| Crystal | System | Method | Remark | Computed change in the band gap on doping (between the host-like band edges) [eV] |
|---|---|---|---|---|
| InP (space group F-43m) doped with As to 1.2×10²¹ cm⁻³ (6.25% substitution of P) | periodic impurity array (q = 0), undoped r2SCAN+rVV10 latt. params., w/o SOC | r2SCAN meta-GGA | the same calculation in HSE06 missed its lab check | -0.029 |
| Pb-doped SiGe (F-43m, 3.7×10²⁰ cm⁻³, 1.56% of Si sites substituted) | periodically doped ordered alloy, neutral impurities, r2SCAN cell parameters from before doping, excluding SOC | r2SCAN meta-GGA | the same calculation in HSE06 missed its lab check | -0.035 |